{"formula": "BaLaZn3In", "sg": "P3m1", "xc": "r2SCAN+SOC", "formation energy [eV atom⁻¹]": -0.4}
{"formula": "CuHf2P3", "sg": "P-4m2", "xc": "PET-OMat-S (machine-learned potential)", "formation energy [eV atom⁻¹]": -0.8}
{"formula": "Zn7STe6", "sg": "No. 166", "xc": "DFT-PBEsol", "formation energy [eV atom⁻¹]": -0.2}
{"formula": "InCo2Sc", "sg": "No. 225", "xc": "RPA@PBEsol", "remark": "doubtful: it includes the strain energy of another functional's geometry", "formation energy [eV atom⁻¹]": -0.2}